Compound & Case & Method & Remark & Core-level Co 2p3/2 binding energy (from the Fermi level, calibrated to one measured line) [eV] \\
\hline
CoSi$_{2}$(111) without adsorbates, its outer trilayer consisting of one Co plane between two Si planes & surface Co atom (bonded to 7 Si, and to Hf of the adsorbate; 0.6 Å below the adsorbate-free surface's top heavy atom; one of 3 alike) beside reacted HfI4 (split into HfI3 (on Co and Si) and I (on Co and Si)), coverage 0.91 per nm² & RPBE ΔSCF on r2SCAN+rVV10 geometries & its lab check passed, but had no case like this; its calibration, in a metal, may not carry over; other products may be lower & 778.50 \\
bare Co(0001) & surface Co atom (bonded to 9 Co, and to Cl of the adsorbate; 0.1 Å above the adsorbate-free surface's top heavy atom; one of 6 alike) beside reacted AlMeCl2 (split into CH3Al (on Co) and 2 × Cl (on Co)), coverage 1.19 per nm² & RPBE ΔSCF on r2SCAN+rVV10 geometries & its lab check passed, but had no case like this; its calibration, in a metal, may not carry over; other products may be lower; about the mean of a spin-split line & 778.09 \\
clean NiSi(010) slab (Miller indices referred to the Pnma cell with b shortest) & Co atom (bonded to H and 6 C, and to 2 Si of the surface) of intact adsorbed CoCp2, coverage 0.89 per nm² & r2SCAN ΔSCF on r2SCAN+rVV10 geometries & its lab check passed, but had no case like this; the thin slab distorts; the surface is metastable, as it has a lower form; partly dissociated, with a bond stretched by over 18%; its calibration, in a metal, may not carry over; a bond of the surface opens; less sure for a transition metal in a compound & 778.68 \\
uncovered (111) face of iridium & Co atom (bonded to 4 C, and to 2 Ir of the surface) of intact adsorbed dicobalt hexacarbonyl tert-butylacetylene, coverage 0.63 per nm² & r2SCAN ΔSCF on r2SCAN+rVV10 geometries & its lab check passed, but had no case like this; partly dissociated, with a bond stretched by over 18%; its calibration, in a metal, may not carry over; at best metastable, as a reacted form is lower; less sure for a transition metal in a compound & 778.83 \\